DFT results

According to HSE06 on r2SCAN geometries, an In atom (bonded to 5 O; 3.30 Å from the defect) at an O vacancy (charge +2; the missing O was bonded to 2 In and 1 Ga; nearest metals In at 2.2 Å, Ga at 2.3 Å, In at 2.4 Å, In at 3.3 Å and Ga at 3.6 Å) in amorphous InGaZnO4 of low density (5.53 g/cm³) (remark: such values missed their lab check, which had only other elements; a learned potential made the glass) has a C_Q(¹¹⁵In) of 185 MHz.